## ordered In0.25Al0.125Ga0.625As (space group Cm)
SCAN results
remark: doubtful: it includes the strain energy of another functional's geometry
formation enthalpy: -0.37 eV/atom

## ScGeSbTe4 (space group R3m), sheet, 1 layer
rev-vdW-DF2 results
formation enthalpy: -0.26 eV/atom

## InAlSc4N6 (space group Pm)
DFT (LDA) results
formation enthalpy: -1.98 eV/atom

## fluorite-type strontium dichloride
PET-OMat-S (machine-learned potential) results
formation enthalpy: -2.68 eV/atom
expt.: formation enthalpy = -2.864 eV/atom (cubic, 298 K)

## ordered In1.5Ga0.5NAs (space group Pm)
DFT-PBE results
formation enthalpy: 0.09 eV/atom

## Ti8CN3 (space group Cmmm)
DFT (LDA) results
remark: doubtful: it includes the strain energy of another functional's geometry
formation enthalpy: -1.54 eV/atom

## 1T-platinum(IV) selenide, 2D sheet, number of layers: 1
DFT-r2SCAN results
remark: doubtful: it includes the strain energy of another functional's geometry
formation enthalpy: -0.43 eV/atom

## WSnHfGeO8 (space group Imm2)
vdW-DF-cx results
formation enthalpy: -2.29 eV/atom

## PdNiGe2 (space group Pmn21)
PBE+rVV10L results
remark: doubtful: it includes the strain energy of another functional's geometry
formation enthalpy: -0.37 eV/atom

## WVN2 (space group P-6m2)
DFT-PBE results
formation enthalpy: -0.72 eV/atom

## HfSnGe2O8 (space group I-4)
DFT-r2SCAN results
formation enthalpy: -2.33 eV/atom

## Ni2PtRuZr2Si4 (space group C222)
DFT-PBE results
formation enthalpy: -0.83 eV/atom

## ordered InTe0.5Se0.5 (space group R3m), 2D sheet, number of layers: 1
PBE+D4 results
formation enthalpy: -0.28 eV/atom

## ordered WSe1.25Te0.75 (space group P3m1)
DFT (LDA) results
remark: doubtful: it includes the strain energy of another functional's geometry
formation enthalpy: -0.39 eV/atom

## ZrBrCl (space group P4/nmm)
PET-MAD-S 1.6 (machine-learned potential) results
formation enthalpy: -1.06 eV/atom

## Hf2ScKO6 (space group Pmm2)
DFT-PBE results
formation enthalpy: -3.12 eV/atom

## ordered SnS1.5Se0.5 (space group Pmc2_1)
PBE+D3(BJ) results
formation enthalpy: -0.48 eV/atom

## Ga2CuAgO4 (space group P-6m2)
SevenNet-0+D3(BJ) (machine-learned potential) results
formation enthalpy: -1.34 eV/atom

## ReMo3S8 (space group Pmm2)
r²SCAN+rVV10 results
formation enthalpy: -0.91 eV/atom

## GaInAlAs3 (space group Cc)
DFT-PBEsol results
formation enthalpy: -0.31 eV/atom

## SnCuAs2 (space group I-42d)
DFT-PBE results
formation enthalpy: -0.01 eV/atom

## ordered Au2As0.5P2.5 (space group Cm)
PET-OMat-S (machine-learned potential) results
formation enthalpy: -0.14 eV/atom

## ordered PtGe0.5Si0.5 (space group Pmn2_1)
DFT-PBE results
formation enthalpy: -0.56 eV/atom

## In5AlAs6 (space group Cm)
PET-OMAD-S (machine-learned potential) results
formation enthalpy: -0.23 eV/atom